Computed values

formula  symmetry  system  theory  result
ScPdNi4  F-43m, cubic  -3% uniaxial deformation along [110]  SG4  electronic DOS in a window of about ±0.2 eV centered on the Fermi energy 1.146 states/eV per atom; energy difference ΔE with respect to the unstrained lattice 9.070 meV atom⁻¹; stress along the uniaxial loading direction (positive for tension) -7.840 GPa
In5N2P2As  R3m, rhombohedral  -  DFT-HSE06  electronic DOS in a window of about ±0.2 eV centered on the Fermi energy 0.061 states/eV per atom